DFT results

BaTa₂O₃(PO₄)₂ (R3̄m) by r2SCAN → effective hole mass parallel to the ab plane 2.0 m0, effective hole mass along the crystallographic c axis 2.2 m0
Li2VO2(PO4) (Pna21) by r2SCAN → energy above hull (E_hull) 4 meV/atom, energy of cohesion 5.35 eV atom⁻¹, ρ_calc 3.14 g/cm³
C₈H₁₀K₂O₁₀ (P2₁/c) by r²SCAN+rVV10 → K 3p orbital occupancy per atom 6.0, centroid of the occupied K 3p PDOS (E_VBM = 0) -10.72 eV, H 1s orbital occupancy per atom 0.5, centroid of the occupied H 1s PDOS (E_VBM = 0) -5.85 eV, C 2p orbital occupancy per atom 2.3, centroid of the occupied C 2p PDOS (E_VBM = 0) -4.80 eV
C₁₀H₁₁ClO₂ (P1̄) by r²SCAN+rVV10 → effective mass of electrons 3.00 m0
FrRb4Au5 (P4/mmm) by r²SCAN shifted to the HSE06 gap + SOC → long-wavelength refractive index 2.57, ε∞ 6.59, 589 nm refractive index 3.22, double refraction at long wavelengths 0.039, refractive-index anisotropy at 589 nm 0.006, direct optical absorption onset E_onset at 1 μm⁻¹ 1.53 eV
SrSnGe2S6 (C2/c) by r²SCAN+rVV10 → first-order pressure coefficient of the electronic gap -102 meV/GPa, computed change in band gap per unit volumetric strain 3.38 eV, computed logarithmic volume derivative of the minimum direct bandgap 3.68 eV, bulk modulus 33.0 GPa
Li₃AlAs₂ (Ibam) by r2SCAN → energy above hull (E_hull) 0.0 meV/atom, energy of cohesion 3.11 eV atom⁻¹, ρ_calc 3.07 g/cm³; vs experimental value: Li3AlAs2 (orthorhombic CaF2 superstructure, Ibca): density = 2.99 g/cm³ (pycnometry)
C₇H₆AgF₃N₂O₂ (P1̄) by HSE06 → computed Eg^dir 4.19 eV, computed Eg^SOC 4.06 eV
Pd₈AlBi₂ (C2/m) by r2SCAN → average atomic basin volume of palladium from Bader analysis 17.5 Å³, average atomic basin volume of aluminum from Bader analysis 6.5 Å³, average atomic basin volume of bismuth from Bader analysis 19.9 Å³
Mg₃Al₂Si₃O₁₂ garnet by r2SCAN → first-order pressure coefficient of the electronic gap 47.3 meV/GPa, computed change in band gap per unit volumetric strain -8.33 eV, computed logarithmic volume derivative of the minimum direct bandgap -9.37 eV, bulk modulus 176 GPa; vs experimental value: bulk modulus = 172.8 GPa (pyrope, garnet, single crystal, 298 K, adiabatic)
C₄₀H₂₆Br₂ (C2) by r²SCAN+rVV10 → C 2p orbital occupancy per atom 3.1, H 1s orbital occupancy per atom 0.7, centroid of the occupied H 1s PDOS (E_VBM = 0) -6.23 eV, Br 4p orbital occupancy per atom 5.1, centroid of the occupied Br 4p PDOS (E_VBM = 0) -2.94 eV
HfVSi (I4/mmm) by r2SCAN → computed Eg^SOC 0.00 eV
TiPdAu₂ (Pmmn) by r2SCAN → bulk elastic modulus 173 GPa
C12H10ClFN2O2 (P-1) by r²SCAN+rVV10 → modulus of rigidity 4.6 GPa, E-modulus 12.3 GPa, Poisson ratio 0.33, ρ_calc 1.59 g/cm³, bulk modulus 11.3 GPa, AU 4.5
HoAuIn (P6̄2m) by r2SCAN → zz component of the In electric-field-gradient tensor in its principal axis system -6.64 ×10²¹ V/m², quadrupole asymmetry parameter for indium 0.51, absolute value of the nuclear quadrupole coupling constant of indium 124 MHz, highest NQR transition frequency for In 20.2 MHz
Sc₄CoRu₃ (I4/mmm) by r2SCAN → computed bandgap energy 0.00 eV
ZrPtAl (P6̄2m) by r2SCAN → absolute value of the nuclear quadrupole coupling constant of aluminum 2.09 MHz, highest NQR transition frequency for Al 0.581 MHz
Y2GeO5 (C2/c) by r2SCAN → electron eff. mass (16° off the (100) normal) 0.45 m0, electron effective mass along [010] 0.49 m0, electron effective mass along a direction 16° from [001] 0.53 m0
YFeB₄ (Pbam) by r2SCAN → ⟨q_Bader⟩(Y) 1.78 e, ⟨q_Bader⟩(Fe) 0.47 e, ⟨q_Bader⟩(B) -0.56 e
Hf₂Pd₂Au (Cmcm) by r2SCAN → ρ × λ (worst axis) 20.0 ×10⁻¹⁶ Ω m²
Na₃PaNp₂N₆ (C2/m), Mössbauer signal from 237Np nuclei by r2SCAN → Np isomer shift δ (vs. NpAl₂) -24 mm/s
Cs₂TlBiCl₆ (P2₁/c) by r²SCAN+rVV10 → cell volume per atom 35.2 A^3/atom
CoBe₅ (F4̄3m) by r2SCAN → abs. cross section per particle volume (small sphere in water, 400–700 nm) 12 μm²/μm³, abs. cross section per particle volume (small sphere in water, 700–1350 nm) 8.8 μm²/μm³
Ag₇Zn₅ (C2/m) by r2SCAN → formation energy per atom -0.02 eV atom⁻¹
Y₄NiIn (F4̄3m) by r2SCAN → shortest Y–Ni distance 2.81 angstrom, smallest indium–indium separation d_min 3.18 angstrom, shortest Y–In distance 3.23 angstrom
NaAuS (Ccce) by r2SCAN → a-axis electron effective mass 0.48 m0, electron effective mass along [010] 0.76 m0, electron effective mass along c 0.79 m0
C₁₃H₈Br₂INO (P1̄) by r²SCAN+rVV10 → energy separation between the two highest valence bands 0.01 eV
Mo₃Te₂Se₄ (P6̄m2) by r²SCAN+rVV10 → electron effective mass for density of states calculations 2.3 m0, NC (300 K) 9e+19 cm⁻³, energy separation to the next conduction band 0.00 eV, hole effective mass 1.1 m0, mdh* 3.2 m0, effective density of states at the valence band edge at 300 K 1.4e+20 cm⁻³
CaPd₂Au₁₀ (Fmmm) by r2SCAN → cell volume per atom 18.7 A^3/atom
Sc₆BiAs₂Te₃ (C2/m) by r2SCAN → Te 5p PDOS at EF (states/eV/Te atom) 0.056
FrAmO₂(NO₃)₃ (R3̄c) by r2SCAN → net magnetization 0.19 μB per atom
HfZrGa (Fmmm) by r2SCAN → Ga 4p orbital occupancy per atom 2.5, EF-referenced center of mass of the occupied Ga 4p partial DOS -2.22 eV